First-principles data

According to r2SCAN, an O vacancy near the interface of amorphous La2O3 on amorphous HfO2 (3.5 Å into the amorphous La2O3 from interface 2, at a site bonded to 4 La) (remark: one site in one model; shallow levels aren't counted; a nearby site is lower; a lower state of another sort isn't counted; includes a wider rearrangement of the stack; a lower structure may be missing) has an energetically favored charge state with the Fermi level at the top of the valence band of amorphous La2O3 of 2 e and a stable charge state at the CBM of amorphous La2O3 of 0.00 e.